DFT results

compound  symmetry  system  theory  result
Co2 Ge1 La5  Fmmm  neutral La monovacancy (VLa) (14-fold site), supercell of 32 atoms  HSE06  density of states within about 0.4 eV of the Fermi energy 0.716 states/eV per atom
SrCaPd2Ga4Si2  C2  -  r²SCAN  isotropic aggregate VS 2.546 km/s; θD^el 318.5 K